HSE06 on r2SCAN geometries predicts that an O atom (neighbours Zn at 1.98 Å (which has 4 O), Zn at 1.99 Å (4 O), Zn at 2.03 Å (5 O), In at 2.08 Å (4 O); 1.53 Å from the defect) at an O vacancy (charge +1; the missing O was bonded to 1 In, 1 Ga and 2 Zn; nearest metals Ga at 1.8 Å, In at 2.0 Å, Zn at 2.1 Å, Zn at 2.1 Å and Zn at 3.5 Å) in a-InGaZnO (In:Ga:Zn = 1:3:6) (remark: not checked against measurements; a learned potential made the glass; this form is never the stable one in HSE06) has an isotropic ¹⁷O hyperfine coupling of -82.0 MHz, a principal ¹⁷O hyperfine value (smallest in size) of -70.0 MHz, a principal ¹⁷O hyperfine value (middle in size) of -71.0 MHz and a principal ¹⁷O hyperfine value (largest in size) of -103 MHz.

r2SCAN meta-GGA gives an O atom (neighbours Ga at 1.85 Å (which has 4 O), Zn at 2.01 Å (5 O), Zn at 2.04 Å (4 O), Zn at 2.07 Å (4 O); 2.53 Å from the defect) at interstitial H (charge 0; as H on metal; nearest metals Zn at 1.7 Å, Zn at 1.8 Å, Ga at 3.2 Å, Ga at 3.3 Å and Ga at 3.3 Å) in amorphous Ga-Zn oxide (Ga:Zn = 1:1) (remark: a learned potential made the glass; the structure isn't a minimum in HSE06; this form is never the stable one in HSE06) an isotropic ¹⁷O hyperfine coupling of -32.9 MHz, a principal ¹⁷O hyperfine value (smallest in size) of -12.3 MHz, a principal ¹⁷O hyperfine value (middle in size) of -12.4 MHz and a principal ¹⁷O hyperfine value (largest in size) of -74.1 MHz.

HSE06 on r2SCAN geometries gives an O atom (neighbours Zn at 1.91 Å (which has 3 O), Zn at 1.98 Å (4 O), Zn at 1.99 Å (4 O), Zn at 2.05 Å (4 O); 2.8 Å from the defect) at an O vacancy (charge +1; the missing O was bonded to 1 Ga and 2 Zn; nearest metals Ga at 1.7 Å, Zn at 1.9 Å, Zn at 2.0 Å, Ga at 3.1 Å and Zn at 3.2 Å) in a-GaZnO (Ga:Zn = 1:5) (remark: not checked against measurements; a learned potential made the glass; this form is never the stable one in HSE06) an isotropic ¹⁷O hyperfine coupling of -31.7 MHz, a principal ¹⁷O hyperfine value (smallest in size) of -20.8 MHz, a principal ¹⁷O hyperfine value (middle in size) of -21.0 MHz and a principal ¹⁷O hyperfine value (largest in size) of -53.2 MHz.

HSE06 on r2SCAN geometries gives an O atom (neighbours Ga at 1.86 Å (which has 4 O), In at 2.07 Å (4 O), In at 2.23 Å (6 O); 2.83 Å from the defect) at an O vacancy (charge +1; the missing O was bonded to 1 In, 1 Ga and 2 Zn; nearest metals Ga at 1.8 Å, Zn at 2.0 Å, In at 2.3 Å, Zn at 2.6 Å and Ga at 3.5 Å) in amorphous InGaZnO4 with a low mass density of 5.53 g cm⁻³ (remark: not checked against measurements; a learned potential made the glass; this form is never the stable one in HSE06) an isotropic ¹⁷O hyperfine coupling of -65.8 MHz, a principal ¹⁷O hyperfine value (smallest in size) of -53.7 MHz, a principal ¹⁷O hyperfine value (middle in size) of -54.3 MHz and a principal ¹⁷O hyperfine value (largest in size) of -89.5 MHz.

LAK on r2SCAN geometries predicts that an O atom (neighbours Ga at 1.87 Å (which has 4 O), Ga at 1.89 Å (4 O), Ga at 2.14 Å (5 O); 2.82 Å from the defect) at an O vacancy (charge +1; the missing O was bonded to 3 Ga; nearest metals Ga at 1.7 Å, Ga at 2.0 Å, Ga at 2.3 Å, Ga at 3.1 Å and Ga at 3.6 Å) in amorphous Ga2O3 (remark: not checked against measurements; a learned potential made the glass; this form is never the stable one in HSE06) has an isotropic ¹⁷O hyperfine coupling of -72.1 MHz, a principal ¹⁷O hyperfine value (smallest in size) of -60.7 MHz, a principal ¹⁷O hyperfine value (middle in size) of -61.6 MHz and a principal ¹⁷O hyperfine value (largest in size) of -94.0 MHz.

LAK on r2SCAN geometries predicts that an O atom (neighbours Ga at 1.83 Å (which has 4 O), Ga at 1.87 Å (4 O), Zn at 2.02 Å (4 O); 1.45 Å from the defect) at an O vacancy (charge +1; the missing O was bonded to 2 Ga and 1 Zn; nearest metals Ga at 1.6 Å, Zn at 1.9 Å, Ga at 2.5 Å, Ga at 3.0 Å and In at 3.5 Å) in amorphous In-Ga-Zn oxide (In:Ga:Zn = 1:3:2) (remark: not checked against measurements; a learned potential made the glass; it may ionize in a larger cell; this form is never the stable one in HSE06) has an isotropic ¹⁷O hyperfine coupling of -115 MHz, a principal ¹⁷O hyperfine value (smallest in size) of -106 MHz, a principal ¹⁷O hyperfine value (middle in size) of -107 MHz and a principal ¹⁷O hyperfine value (largest in size) of -131 MHz.

LAK on r2SCAN geometries gives an O atom (neighbours In at 2.06 Å (which has 5 O), In at 2.07 Å (4 O), In at 2.19 Å (6 O); 2.23 Å from the defect) at an O vacancy (charge +1; the missing O was bonded to 2 In and 1 Ga; nearest metals Ga at 1.7 Å, In at 2.1 Å, In at 2.4 Å, Ga at 3.4 Å and Zn at 3.5 Å) in a-InGaZnO (In:Ga:Zn = 3:1:2) (remark: not checked against measurements; a learned potential made the glass; this form is never the stable one in HSE06) an isotropic ¹⁷O hyperfine coupling of -45.6 MHz, a principal ¹⁷O hyperfine value (smallest in size) of -34.9 MHz, a principal ¹⁷O hyperfine value (middle in size) of -35.3 MHz and a principal ¹⁷O hyperfine value (largest in size) of -66.7 MHz.

r2SCAN meta-GGA predicts that an O atom (neighbours Zn at 1.93 Å (which has 4 O), In at 2.09 Å (6 O), In at 2.22 Å (6 O); 3.24 Å from the defect) at an O vacancy (charge +1; the missing O was bonded to 1 In and 2 Zn; nearest metals Zn at 1.9 Å, In at 2.0 Å, Zn at 2.4 Å, Zn at 2.8 Å and In at 3.4 Å) in a-InGaZnO (In:Ga:Zn = 1:1:2) (remark: not checked against measurements; a learned potential made the glass; this form is never the stable one in HSE06) has an isotropic ¹⁷O hyperfine coupling of -40.4 MHz, a principal ¹⁷O hyperfine value (smallest in size) of -29.1 MHz, a principal ¹⁷O hyperfine value (middle in size) of -29.2 MHz and a principal ¹⁷O hyperfine value (largest in size) of -62.8 MHz.

HSE06 on r2SCAN geometries predicts that an O atom (neighbours In at 2.20 Å (which has 5 O), In at 2.21 Å (4 O), In at 2.24 Å (5 O), In at 2.27 Å (5 O); 2.66 Å from the defect) at an O vacancy (charge +1; the missing O was bonded to 4 In; nearest metals In at 2.0 Å, In at 2.3 Å, In at 2.4 Å, In at 2.8 Å and In at 4.0 Å) in amorphous In2O3 (remark: not checked against measurements; a learned potential made the glass; it may ionize in a larger cell; this form is never the stable one in HSE06) has an isotropic ¹⁷O hyperfine coupling of -77.1 MHz, a principal ¹⁷O hyperfine value (smallest in size) of -67.6 MHz, a principal ¹⁷O hyperfine value (middle in size) of -67.9 MHz and a principal ¹⁷O hyperfine value (largest in size) of -96.0 MHz.

HSE06 on r2SCAN geometries gives an O atom (neighbours Ga at 1.83 Å (which has 3 O), Ga at 1.88 Å (4 O), Zn at 2.09 Å (4 O); 2.86 Å from the defect) at an O vacancy (charge +1; the missing O was bonded to 1 Ga and 2 Zn; nearest metals Ga at 1.7 Å, Zn at 1.9 Å, Zn at 2.8 Å, Ga at 3.3 Å and Zn at 3.4 Å) in a-InGaZnO (In:Ga:Zn = 1:1:4) (remark: not checked against measurements; a learned potential made the glass; this form is never the stable one in HSE06) an isotropic ¹⁷O hyperfine coupling of -36.3 MHz, a principal ¹⁷O hyperfine value (smallest in size) of -18.9 MHz, a principal ¹⁷O hyperfine value (middle in size) of -19.6 MHz and a principal ¹⁷O hyperfine value (largest in size) of -70.6 MHz.

HSE06 on r2SCAN geometries predicts that an O atom (neighbours Ga at 1.80 Å (which has 4 O), In at 2.12 Å (6 O), In at 2.16 Å (5 O); 5.28 Å from the defect) at an O vacancy holding one H (charge 0; as H on metal; the missing O was bonded to 2 In and 2 Ga; nearest metals Ga at 2.0 Å, In at 2.3 Å, Ga at 2.4 Å, In at 2.4 Å and Ga at 3.4 Å) in a-InGaO (In:Ga = 3:1) (remark: not checked against measurements; a learned potential made the glass; it may ionize in a larger cell; this form is never the stable one in HSE06) has an isotropic ¹⁷O hyperfine coupling of -57.7 MHz, a principal ¹⁷O hyperfine value (smallest in size) of -47.2 MHz, a principal ¹⁷O hyperfine value (middle in size) of -47.7 MHz and a principal ¹⁷O hyperfine value (largest in size) of -78.2 MHz.

LAK on r2SCAN geometries predicts that an O atom (neighbours Ga at 1.84 Å (which has 3 O), In at 2.09 Å (5 O), In at 2.27 Å (6 O); 2.98 Å from the defect) at an O vacancy (charge +1; the missing O was bonded to 2 Ga and 1 Zn; nearest metals Ga at 1.8 Å, Ga at 1.9 Å, Zn at 2.1 Å, Ga at 3.2 Å and In at 3.5 Å) in amorphous In-Ga-Zn oxide (In:Ga:Zn = 10:1:1) (remark: not checked against measurements; a learned potential made the glass; it may ionize in a larger cell; this form is never the stable one in HSE06) has an isotropic ¹⁷O hyperfine coupling of -47.4 MHz, a principal ¹⁷O hyperfine value (smallest in size) of -35.3 MHz, a principal ¹⁷O hyperfine value (middle in size) of -35.8 MHz and a principal ¹⁷O hyperfine value (largest in size) of -71.1 MHz.